First-principles data

HSE06 on r2SCAN geometries run on amorphous In2O3, O atom (bonded to 4 In; 3.62 Å from the defect) at interstitial H (charge -1; as a hydroxyl; nearest metals In at 2.5 Å, In at 2.7 Å, In at 2.8 Å, In at 2.9 Å and In at 2.9 Å) (remark: such values missed their lab check; a learned potential made the glass; it may ionize in a larger cell; metals trap two of the electrons, and in HSE06 such forms are almost never as stable as charge +1; includes a lasting rearrangement of the glass) finished: ¹⁷O C_Q = 2.10 MHz
harmonic transition-state theory on r2SCAN+rVV10//rev-vdW-DF2 run on reaction AlH3(N(CH3)3)* → AlH3* + N(CH3)3* on Al-terminated Al3Ta(110) precovered with 17.9 Ta per nm², slab cell with a surface area of 1.4 nm² (remark: the same calculation in rev-vdW-DF2 missed its lab check on clean surfaces' barriers; may be too fast, as any rise to the separated fragments isn't counted; further bonds break past the saddle) finished: log₁₀ of the surface reaction probability per collision from the gas phase at 300 °C = 0.0
r2SCAN with HSE06 band edges run on zinc-blende AlP (space group F-43m), Ba on Al's site (remark: not converged with the cell's size; this method missed its lab check) finished: (+/0) level relative to the valence band maximum = 0.76 eV, (+/0) level's depth below the conduction band minimum = 1.52 eV
rev-vdW-DF2 run on the reaction Si3H8* → SiH3SiH2SiH2* + H* on Co/Si-terminated CoSi(100) precovered with 1.3 iPr-amd per nm², 1.56 nm² cell, iPr-amd: N,N'-diisopropylacetamidinate (remark: this method missed its lab check on clean surfaces' barriers; no saddle, as the path falls straight to the products) finished: proposed-path peak energy vs. separately adsorbed products = 0.19 eV, barrier along the proposed path, relative to the gas-phase reactant = -2.96 eV
r2SCAN+rVV10 run on NF3 on the clean rutile SnO2(110) surface, molecular adsorption, coverage 0.78 nm⁻² (remark: not checked against measurements; depends on the slab's thickness; at best metastable, as a reacted form is lower in r2SCAN+rVV10) finished: E_ads (negative for stable adsorption) = -0.57 eV
binary-encounter-Bethe (BEB) theory on G0W0 levels//ωB97X-D3(BJ) run on gaseous MoO(acac), name: (acetylacetonato)oxomolybdenum (remark: not checked against measurements; a ground state's spin is unsure) finished: ionization rate constant K_iz for Maxwellian electrons at T_e = 2 eV = 1.6e-15 m³/s, ionization rate constant K_iz for Maxwellian electrons at T_e = 3 eV = 8e-15 m³/s, ionization rate constant K_iz for Maxwellian electrons at T_e = 5 eV = 3.9e-14 m³/s, ionization rate constant K_iz for Maxwellian electrons at T_e = 10 eV = 1.7e-13 m³/s
HISS run on O_i near the Al2SiO5/GaN(0001) interface, 3.1 Å into the amorphous Al2SiO5 from interface 2, the N face, (000-1), of GaN against Al2SiO5, bonded to 1 Al + 1 O at charge +1, bonded to 1 Al + 1 Si at charge -2, Fermi level at the VBM of GaN, against O2 molecules (remark: one site in one model; not checked against measurements) finished: formation energy for a defect charge of +1 = 0.08 eV, formation energy for a defect charge of 0 = 0.74 eV
CCSD(T)//ωB97X-D3(BJ) run on As(NCO)2⁺ + NCO⁻ channel in the electron-impact ion-pair dissociation of gas-phase As(NCO)3 (remark: not checked against measurements) finished: 0 K thermochemical limit for the reaction = 7.80 eV